DFT results

[PET-OMat-S (machine-learned potential)] monoclinic GaAlIn4N6 (Cm): bulk modulus B0 = 135 GPa
[PET-OMat-S (machine-learned potential)] marcasite-type OsP2 (Pnnm): bulk modulus B0 = 205 GPa
[SevenNet-0 (machine-learned potential)] Li3LaCSe (P3m1): bulk modulus B0 = 57 GPa
[PET-MAD-S 1.6 (machine-learned potential)] orthorhombic Sn8AuPd (C222): bulk modulus B0 = 54 GPa
[PET-OMat-S (machine-learned potential)] monoclinic PbSi2CGe2 (Cm): bulk modulus B0 = 69 GPa
[GGA-PBE] In2SbAs (P-4m2): bulk modulus B0 = 42 GPa
[MACE-MPA-0 (machine-learned potential)] rhombohedral Zn2HgCdS4 (R3m): bulk modulus B0 = 57 GPa
[PET-OMAD-S (machine-learned potential)] Pt6SiGe2 (P-6): bulk modulus B0 = 206 GPa